First-principles data

formula  symmetry  case  method  remark  result
NbSe$_2$  -  two-dimensional crystal, +1% biaxial strain in its plane  PBE  -  mean distance to the closest neighbouring atom 2.623 angstrom; thickness excluding van der Waals radii 3.335 angstrom; smallest first-neighbour distance of selenium 2.623 angstrom; maximum first-shell Se–neighbour separation r$_{max}$ 2.623 angstrom
ordered Ga$_{0.8}$Al$_{0.2}$P  I$\bar{4}$  -  PBE  -  direction-averaged hole mass m$_h$ (harmonic mean) 0.231 m_e
Si2CO6  C2  -2.4% uniaxial strain along [010]  LDA  -  cell length a 7.496 angstrom; unit-cell parameter b 4.687 angstrom; lattice constant c 5.089 angstrom; mass density 3.050 g/cm^3; mean distance to the closest neighbouring atom 1.478 angstrom; smallest first-neighbour distance of silicon 1.602 angstrom
TiNiTe$_4$  P2/m  -  PBEsol  -  average DOS within approximately ±0.2 eV of the Fermi level 0.690 states/eV per atom
ordered SnS$_{1.25}$Se$_{0.75}$  Cm  -3% biaxial strain in the (100) plane  LDA  -  ΔE vs. the undeformed cell 11.23 meV per atom; average in-plane stress (σ$_{xx}$ + σ$_{yy}$)/2 (tensile > 0) -2.707 GPa
PbBi2ZrO6  R3  R3 order with 20% unlike pairs  HSE06  doubtful: it includes the strain energy of another functional's geometry  energy relative to the R3 ordering with 100% unlike pairs 11.53 meV per atom
Na$_4$SnO$_3$  Cc  -0.8% biaxial strain in the (100) plane  PBEsol+D3(BJ)  -  atomic volume 15.8 A^3/atom
BeCdNF  P3m1  at 5 GPa  r2SCAN  -  average DOS within approximately ±0.2 eV of the Fermi level 0.163 states/eV per atom
WZrS$_4$  -  two-dimensional crystal  PET-OMat-S (machine-learned potential)  -  heat of formation -1.02 eV atom⁻¹
CdInAlO$_4$  R3m  +1.6% biaxial strain in the (11-20) plane, other dimensions held  MACE-MPA-0+D3(BJ) (machine-learned potential)  -  ΔE vs. the undeformed cell 6.882 meV per atom; average in-plane stress (σ$_{xx}$ + σ$_{yy}$)/2 (tensile > 0) 5.339 GPa
Ge4P2BrCl  -  sheet, +1.5% uniaxial strain in its plane, at right angles to a shortest lattice vector  LDA  doubtful  E$_{vac}$ − E$_{CBM}$ 4.46 eV
ordered Ge$_{0.625}$Si$_{0.375}$  P3m1  -  PBEsol  doubtful: the gap is so narrow that the bands may be inverted  conduction-band effective mass 0.06 m_e
tetradymite-type Sb$_2$SeTe$_2$  -  +1.5% uniaxial strain along [11-20]  PET-MAD-S 1.6+D3(BJ) (machine-learned potential)  -  softest optical mode frequency at q = 0 (negative if unstable) 42.41 cm-1
Li$_8$ZrO$_6$  R$\bar{3}$  at 9 GPa  PBEsol  -  direction-averaged hole mass m$_h$ (harmonic mean) 1.523 m_e
Co2Ni3Si10  Immm  -  SevenNet-l3i5 (machine-learned potential)  -  heat of formation -0.43 eV atom⁻¹
NbMoN$_2$  R$\bar{3}$m  -  PET-MAD-S 1.6 (machine-learned potential)  doubtful: it relaxed to a cell whose proportions differ from the given one's by over 8%  C$_{11}$ 325.9 GPa; C$_{12}$ 232.1 GPa; C$_{13}$ 234.1 GPa; C$_{33}$ 285.3 GPa; C$_{44}$ 149.6 GPa